First-principles data

O vacancy decorated with 2 Cl atoms near the amorphous HfO2/amorphous In2O3 interface, 0.6 Å from interface 1 on the amorphous In2O3 side; TASK (remark: one site in one model; the glass itself may hold the carrier; includes a wider rearrangement of the stack; the same calculation in HSE06 missed its lab check); (+2/0) charge transition level above the a-In2O3 VBM 0.28 eV
AlMe2Cl adsorbed on InP(100)-(2×2), ending in P dimers with one H each, molecularly adsorbed at 0.72 per nm²; ωB97M-V//r2SCAN+rVV10 (remark: not checked against measurements; at best metastable, as a reacted form is lower in r2SCAN+rVV10); adsorption energy referenced to ½ [Me2AlCl]2 -0.75 eV
amorphous HfO2 with 6.7 OH per 100 Å² of surface, reaction Hf(NEtMe)4 → HfC12H32N4(H)* (in which the surface's O-H bond parts, with what it took from the surface in brackets; Hf(NEtMe)4 = tetrakis(ethylmethylamido)hafnium) at a full inhibitor layer of aniline (bound by aniline + OH* → C6H6N* + H2O; 4.2 per nm²), cell footprint 1.19 nm², gas pressure set to 10 Pa; transition-state theory on HSE06-D3(BJ)//r2SCAN+rVV10 (remark: not checked against measurements; a product has no bond to the surface, and might desorb; a surface atom is drawn up, over an unknown barrier; an unconfirmed saddle; crowded by its periodic images; one patch of a glass that a learned potential made; the product can fall back, so it assumes a further step that takes 1 s; with estimated vibrations); log10 of the site-normalised net rate (s⁻¹) at 150 °C, parallel reactions not considered -31.5; log10 of the site-normalised net rate (s⁻¹) at 250 °C, parallel reactions not considered -29.4; log10 of the site-normalised net rate (s⁻¹) at 350 °C, parallel reactions not considered -27.9
amorphous oxide with a metal composition of In:Ga:Zn = 4:2:3, Zn atom (bonded to 5 O at 2.03 to 2.13 Å), quenched, defect-free, sample ID 2; r2SCAN with semicore states (remark: such values missed their lab check; a learned potential made the glass); zinc-67 quadrupolar coupling C_Q 7.2 MHz
gaseous [CuCl]2, name: copper monochloride dimer; CCSD(T)//ωB97X-D3(BJ) (remark: not checked against measurements); adiabatic IP 9.13 eV; VEA 0.72 eV; EA_ad (rearranged anion structure) 1.74 eV; vertical detachment energy (VDE) of the structurally rearranged anion 2.34 eV
Si3N4/GaN(1-100) interface, N atom (bonded to 2 Si at 1.69 to 1.72 Å and 1 Ga at 1.91 Å; 0.9 Å into the amorphous Si3N4 from the interface) in a stack; HSE06 (remark: one small model of the interface); IAO partial charge on N in the ground state -1.06 e
a (111) superlattice of perovskite SrTiO3 and SrHfO3, 1 and 1 cation planes in turn, stress-free, space group P21/c, pseudocubic axes a ≤ b ≤ c, single domain at 0 K and fixed strain; r2SCAN+rVV10 with PBEsol's Born charges and ε∞ (remark: this method missed its lab check; omits the quantum motion that keeps real SrTiO3 non-polar); dielectric constant perpendicular to the layers from a finite difference between ±1 MV/cm 47.8; induced polarization perpendicular to the layers at E = 1 MV/cm 4.14 μC/cm2; energy storage density (ESD) for a cross-plane field of 1 MV/cm 2.07 J/cm³
rearranged form of bare β-Ga2O3(010), after adsorbing 5.1 HF per nm², removal of one surface atom as GaF3(g), 1.37 nm² cell; r2SCAN+rVV10 (remark: not checked against measurements; a rebuilt layer, which a real surface needn't reach; an upper bound); E_rem, lowest value among the sites found, any ligands sourced from the surface 5.13 eV
clean (111) facet of Cu, reaction [C6H5N]H* + RuO4 → [C6H5N]ORuO2(OH)* at a full inhibitor layer of aniline (bound by aniline → C6H6N* + ½ H2; 5.4 per nm²), 1.48 nm² surface unit cell; r2SCAN+rVV10; d(H–O) of the reacting pair at the TS 1.70 Å; d(C–O) of the reacting pair at the TS 1.79 Å; d(C–H) of the reacting pair at the TS 1.13 Å
Mg-Zr co-doped wurtzite AlN with 8.33% Mg and 8.33% Zr on the cation sites, (0001) thin film under -1% biaxial strain, one quasirandom Al40Mg4Zr4N48 supercell; r2SCAN+rVV10; Q_Bader(Al), mean 2.50 e; Q_Bader(Mg), mean 1.69 e; Q_Bader(Zr), mean 2.28 e; Q_Bader(N), mean -2.41 e
BN(a) → B(a) + N(a) dissociation step on the Ir(211) facet; r2SCAN+rVV10//rev-vdW-DF2 (remark: not checked against measurements); reaction energy for separately adsorbed reactants and products -0.16 eV
gas-phase reaction ZrCp2Me2 → ZrCp2Me + Me; CCSD(T)//PBE0-D3(BJ) (remark: not checked against measurements); enthalpy of bond dissociation at 298 K 260.7 kJ/mol
zero-bias junction of FE Hf0.5Zr0.5O2(001) (Pca2_1) with Ti-terminated TiN(111) on both sides, 8 cation planes thick, ordered alloy, rock-salt TiN strained to fit the film, abrupt single-domain model, polarization counted from cubic fluorite, with 1/2 O removed for each outermost cation at its top interface; LDA on r2SCAN+rVV10 geometries (remark: not checked against measurements; such voltages were far off in lab checks, mostly with the wrong sign); internal bias voltage at zero displacement field (top minus bottom electron barrier height) 0.14 V
clean (110) facet of Mo, reaction HfCl4 → HfCl3* + Cl* at a full inhibitor layer of butanethiol (bound by BuSH → C4H9S* + ½ H2; 5.9 per nm²), cell footprint 1.54 nm², gas pressure set to 10 Pa; transition-state theory on r2SCAN+rVV10 (remark: not checked against measurements; from a constrained structure, not a true saddle; the final products' energy is unknown; the inhibitors move aside, over an unknown barrier; the top may be a constrained point on the way into the layer; with estimated vibrations); log10 of the site-normalised net rate (s⁻¹) at 150 °C, parallel reactions not considered -37.2; log10 of the site-normalised net rate (s⁻¹) at 250 °C, parallel reactions not considered -30.1; log10 of the site-normalised net rate (s⁻¹) at 350 °C, parallel reactions not considered -25.2
reaction of the HF2⁻ ion with Si(SiH3)(SnH3)(OH)-H (a cluster model of SiGeSn) in water that breaks the Si-H bond, direct mechanism with no adduct intermediate, 3 additional explicit waters, etchant concentration 1 mol/L; r2SCAN-D4/SMD//B3LYP-D4 (remark: this method missed its lab check; the change with temperature is unreliable; a lower path may exist); base-10 logarithm of the per-bond Eyring rate in s⁻¹ at 80 °C and an etchant concentration of 1 mol L⁻¹ -3.9
hydroxyl-terminated α-Al2O3(0001) (15.3 μ-OH/nm²), band of the O-H stretch of OH bonded to Mo (one mode per cell) at the reacting site after the step O-MoF5* + H2O → O-MoF4(OH)* + HF (earlier: MoF6 binds at O-H and loses F as HF), 1.4 nm² supercell; r2SCAN+rVV10 (remark: not checked against measurements; the product may have lower forms); surface-normal component of the infrared intensity per cell 17 km/mol